DFT results

Compound; Functional; Remark; Result
isolated Rh adatom on Rh(111) with 0.25 ML of Mn substituted into the surface layer; PBEsol; the added element's arrangement is assumed; "d_min(adatom–Rh) at the saddle point of the lowest-energy hopping path 2.39 Å; saddle-point height over the outermost atom of the clean surface, lowest-energy hopping path 1.85 Å; Bader charge at the saddle point for the most favorable hop -0.10 e; magnitude of the adatom's Hirshfeld spin moment at the transition state of the lowest-barrier hop 0.35 μB"
a single Ru adatom on two layers of pseudomorphic Rh on Ir(111); PBEsol; "functionals disagree on its spin; the added element's arrangement is assumed"; "shortest distance to an Rh atom at the most stable adsorption site 2.33 Å; adsorption height at the most stable site, measured from the clean surface's topmost atom 1.58 Å; net Bader charge at the lowest-energy adsorption site 0.17 e; absolute Hirshfeld spin moment of the adatom at its most stable site 0.00 μB; E(hcp) − E(fcc) -0.200 eV"